Calculated properties

Crystal, Space group, System, Method, Result, experimental value
BaSr2As2S6, Cc, -, optB86b-vdW, calculated density 3.85 g/cm^3; signed distance to the hull of all other phases (positive above) 33 meV atom⁻¹, -
Ag8MnGa7O8S8, P1, -, r2SCAN meta-GGA, calculated density 5.01 g/cm^3; signed distance to the hull of all other phases (positive above) 115 meV atom⁻¹; energy of cohesion 3.88 eV/atom, -
LuGa3, P6_3/mmc, -, BEEF-vdW, calculated density 8.33 g/cm^3; electronic DOS g(E_F) 0.26 per eV per atom, -
BeSiN2, Pmc2_1, -, r2SCAN meta-GGA, calculated density 3.26 g/cm^3; signed distance to the hull of all other phases (positive above) -139 meV atom⁻¹; energy of cohesion 5.91 eV/atom, "BeSiN2 (wurtzite, P63mc): density = 3.24 g/cm³ (calculated from lattice parameters, X-ray)"
MnFeOsIr, P2_1/m, -, r2SCAN meta-GGA, calculated density 15.49 g/cm^3; signed distance to the hull of all other phases (positive above) 105 meV atom⁻¹; energy of cohesion 5.92 eV/atom; electronic DOS g(E_F) 0.63 per eV per atom, -
AuTi3Cl5, Cm, -, rev-vdW-DF2, calculated density 5.06 g/cm^3; signed distance to the hull of all other phases (positive above) 163 meV atom⁻¹, -
SnGe17As2, I-4, -, r2SCAN+rVV10, calculated density 5.35 g/cm^3; signed distance to the hull of all other phases (positive above) 25 meV atom⁻¹; energy of cohesion 3.92 eV/atom, -
CuAl2PN4, Pnma, -, r2SCAN meta-GGA, calculated density 4.17 g/cm^3; signed distance to the hull of all other phases (positive above) 34 meV atom⁻¹; energy of cohesion 5.17 eV/atom, -
NaSiNS, Pca2_1, -, r2SCAN meta-GGA, calculated density 2.62 g/cm^3; signed distance to the hull of all other phases (positive above) 41 meV atom⁻¹; energy of cohesion 4.61 eV/atom, -
WMoO6, P3, -, r2SCAN+U, calculated density 5.23 g/cm^3; signed distance to the hull of all other phases (positive above) 11 meV atom⁻¹, -
BiNb2S4, R-3m, -, r2SCAN+rVV10, calculated density 6.04 g/cm^3; signed distance to the hull of all other phases (positive above) 21 meV atom⁻¹; energy of cohesion 5.14 eV/atom; electronic DOS g(E_F) 0.51 per eV per atom, -
IrPdSn2, P-3m1, -, r2SCAN+rVV10, calculated density 11.35 g/cm^3; signed distance to the hull of all other phases (positive above) 9 meV atom⁻¹; energy of cohesion 5.14 eV/atom; electronic DOS g(E_F) 0.39 per eV per atom, -
Sn2Nb2O7, P2/c, -, r2SCAN meta-GGA, calculated density 5.15 g/cm^3; signed distance to the hull of all other phases (positive above) 35 meV atom⁻¹; energy of cohesion 5.91 eV/atom, -
Cs3Ca8Ni8Ru16Si8P16, Immm, -, r2SCAN meta-GGA, calculated density 5.40 g/cm^3; signed distance to the hull of all other phases (positive above) 43 meV atom⁻¹; energy of cohesion 5.02 eV/atom; electronic DOS g(E_F) 0.38 per eV per atom, -
LaDyO2Cl2, P21/m, -, r2SCAN+rVV10, calculated density 6.23 g/cm^3; signed distance to the hull of all other phases (positive above) 15 meV atom⁻¹, -
TaNi, Cmcm, -, r2SCAN meta-GGA, calculated density 13.94 g/cm^3; signed distance to the hull of all other phases (positive above) 107 meV atom⁻¹; energy of cohesion 6.49 eV/atom; electronic DOS g(E_F) 0.77 per eV per atom, -
CaHg5Zn2S8, P-42m, -, r2SCAN meta-GGA, calculated density 6.00 g/cm^3; energy of cohesion 2.57 eV/atom, -
ThCu2Zn2, I4/mmm, -, r2SCAN meta-GGA, calculated density 9.34 g/cm^3; signed distance to the hull of all other phases (positive above) 63 meV atom⁻¹; energy of cohesion 3.55 eV/atom; electronic DOS g(E_F) 0.58 per eV per atom, -
ScZr3C3Cl2, P3m1, -, r2SCAN meta-GGA, calculated density 4.89 g/cm^3; signed distance to the hull of all other phases (positive above) 13 meV atom⁻¹; energy of cohesion 6.60 eV/atom; electronic DOS g(E_F) 0.20 per eV per atom, -
Ba3Y2O6, Cmce, -, r2SCAN meta-GGA, calculated density 5.53 g/cm^3; signed distance to the hull of all other phases (positive above) 45 meV atom⁻¹; energy of cohesion 6.09 eV/atom, -
GaSbO4, P2/c, -, r2SCAN meta-GGA, calculated density 6.69 g/cm^3; signed distance to the hull of all other phases (positive above) 17 meV atom⁻¹; energy of cohesion 4.57 eV/atom, "GaSbO4 (tetragonal, P42/mnm): density = 6.57 g/cm³"
Mn2PtB2, Cmmm, non-spin-polarized, r2SCAN meta-GGA, calculated density 11.52 g/cm^3; energy of cohesion 5.03 eV/atom; electronic DOS g(E_F) 1.143 per eV per atom, -
Zr2InCSb, R3m, -, r2SCAN meta-GGA, calculated density 7.14 g/cm^3; energy of cohesion 5.45 eV/atom; electronic DOS g(E_F) 0.388 per eV per atom, -
Ge3SbN3S3, P6_3, -, r2SCAN+rVV10, calculated density 4.23 g/cm^3; signed distance to the hull of all other phases (positive above) 86 meV atom⁻¹; energy of cohesion 4.04 eV/atom, -
HfOI2, Immm, -, r2SCAN meta-GGA, calculated density 6.10 g/cm^3; signed distance to the hull of all other phases (positive above) 178 meV atom⁻¹; energy of cohesion 4.83 eV/atom, -
Ir24Zn24B, Pm, -, r2SCAN meta-GGA, calculated density 15.23 g/cm^3; signed distance to the hull of all other phases (positive above) 36 meV atom⁻¹; energy of cohesion 4.53 eV/atom; electronic DOS g(E_F) 0.30 per eV per atom, -
GaAl, P4/nmm, -, r2SCAN meta-GGA, calculated density 4.81 g/cm^3; signed distance to the hull of all other phases (positive above) 86 meV atom⁻¹; energy of cohesion 3.13 eV/atom; electronic DOS g(E_F) 0.36 per eV per atom, -
NbMn, Pm-3m, -, r2SCAN meta-GGA, calculated density 8.64 g/cm^3; energy of cohesion 4.81 eV/atom; electronic DOS g(E_F) 0.30 per eV per atom, -
Zr6Cu17Al7, Fm-3m, -, r2SCAN meta-GGA, calculated density 7.01 g/cm^3; signed distance to the hull of all other phases (positive above) 24 meV atom⁻¹; energy of cohesion 4.54 eV/atom; electronic DOS g(E_F) 0.59 per eV per atom, -
YAl3S6, P-31c, -, r2SCAN meta-GGA, calculated density 1.81 g/cm^3; signed distance to the hull of all other phases (positive above) 21 meV atom⁻¹; energy of cohesion 4.78 eV/atom, -
Sn3Te4, R-3m, -, r2SCAN+rVV10, calculated density 6.47 g/cm^3; signed distance to the hull of all other phases (positive above) -1 meV atom⁻¹; energy of cohesion 3.17 eV/atom; electronic DOS g(E_F) 0.48 per eV per atom, -
BaGe2, Pnma, -, r2SCAN meta-GGA, calculated density 5.11 g/cm^3; signed distance to the hull of all other phases (positive above) -60 meV atom⁻¹; energy of cohesion 3.90 eV/atom, density = 5.14 g/cm³ (orthorhombic BaSi2 type)